We ran r2SCAN meta-GGA on Mo substituting for Cu at the (211) twin boundary in θ-CuAl2 (most stable site, one solute atom per 0.74 nm²) and found that its shortest Mo-Cu distance from the solute is 2.50 Å, its shortest Mo-Al distance from the solute is 2.52 Å and its Voronoi volume of the Mo solute is 13.5 Å³.